Ta2Nb3W2 (C2/m) by r²SCAN => Fermi-level density of states 1.00 per eV per atom
orthorhombic CaGa5Rh2 (Immm) by r²SCAN => Fermi-level density of states 0.37 per eV per atom
orthorhombic HfPtZr (Pnma) by r²SCAN => Fermi-level density of states 0.62 per eV per atom
monoclinic AlFe6Zn2 (C2/m) by r²SCAN => Fermi-level density of states 0.52 per eV per atom
monoclinic Ga2In5Sn5 (C2/m) by r²SCAN => Fermi-level density of states 0.46 per eV per atom
tetragonal CeIn5Ir (P4/mmm) by r²SCAN => Fermi-level density of states 0.50 per eV per atom
orthorhombic Ag5BaIn2 (Immm) by r²SCAN => Fermi-level density of states 0.42 per eV per atom
orthorhombic NNb3Rh (Cmcm) by r²SCAN => Fermi-level density of states 0.76 per eV per atom
CaCr6S8 (R-3) by r²SCAN => Fermi-level density of states 0.086 per eV per atom
orthorhombic Ag2Hf3Mg2 (Cmmm) by r²SCAN => Fermi-level density of states 0.70 per eV per atom
rhombohedral Al7Cu2La2Y (R-3m) by r²SCAN => Fermi-level density of states 0.39 per eV per atom
tetragonal LiPo2Ra (P4/nmm) by r2SCAN+rVV10 => Fermi-level density of states 0.12 per eV per atom
Y2PdN2 (I4/mmm) by r²SCAN => Fermi-level density of states 0.011 per eV per atom
tetragonal HfIrPtZn (I-4m2) by r²SCAN => Fermi-level density of states 0.26 per eV per atom
monoclinic Ag7STe3 (Cm) by r²SCAN => Fermi-level density of states 0.38 per eV per atom
monoclinic Au6Pd2Ti (C2/m) by r²SCAN => Fermi-level density of states 0.42 per eV per atom
Ca3IrSi3 (Cmcm) by r²SCAN => Fermi-level density of states 0.43 per eV per atom
orthorhombic Fe3Pt2 (Fdd2) by r²SCAN => Fermi-level density of states 0.46 per eV per atom
tetragonal AgHfTiZr (P4mm) by r²SCAN => Fermi-level density of states 0.72 per eV per atom
monoclinic Cr3Hf2Si4 (P2_1/c) by r²SCAN => Fermi-level density of states 0.31 per eV per atom
tetragonal Ag4InLa2Sn3 (P-4m2) by r²SCAN => Fermi-level density of states 0.36 per eV per atom
Sc2PtAu (Fm-3m) by r²SCAN => Fermi-level density of states 0.61 per eV per atom
monoclinic HfN6Y5 (C2/m) by r²SCAN => Fermi-level density of states 0.12 per eV per atom
orthorhombic CaPdSi (Pnma) by r²SCAN => Fermi-level density of states 0.48 per eV per atom